Calculated properties

Mg8SiSn3 [Pm-3m], (111) surface, 7.7 Å film by DFT (r2SCAN) -> surface energy γ 0.54 J m⁻²
NaH3PNO3 [P6_3, #173] by LAK -> calculated maximum gap around the Fermi energy 5.709 eV, calculated gap between the highest occupied and lowest unoccupied levels 5.709 eV